DFT results

r²SCAN run on BiSb6As (#160) finished: formation energy from the elements = 0.0 eV/atom
r²SCAN run on Zr3Pd4P2As2 (#121) finished: calculated bandgap = 0.7 eV
HSE06 run on intermetallic TaNbRu4Co2 (#123), neutral Co-on-Ru antisite, 32 atoms/cell finished: DOS near EF (about ±0.4 eV) = 0.708 states/eV per atom
r2SCAN+SOC run on AuZn (P213), (001) surface, 5.0 Å film (remark: doubtful) finished: DOS near EF (about ±0.2 eV) = 0.378 states/eV per atom
rVV10 run on CaI2 (calcium diiodide) (#166), neutral missing I atom, 36 atoms/cell finished: net μ_spin per cell = 1 Bohr magnetons, highest spin magnetic moment among all atomic sites = 0.086 Bohr magnetons
HSE06 run on (010) GeSi2 surface (#11), 7.8 Å thick hydrogen-passivated film finished: ionization potential = 5.0 eV
r²SCAN run on SnGe6Si (#38), neutral missing Ge atom (site 3 of 4), 32 atoms/cell finished: average outward displacement of the defect's nearest neighbors = -0.117 angstrom, largest atomic shift in the host crystal = 0.128 angstrom
optB88-vdW run on intermetallic Sr2Ir3PtGa4 (#115), Si-on-Ga substitution (site 1 of 3), 1/16 substitution finished: DOS near EF (about ±0.4 eV) = 0.389 states/eV per atom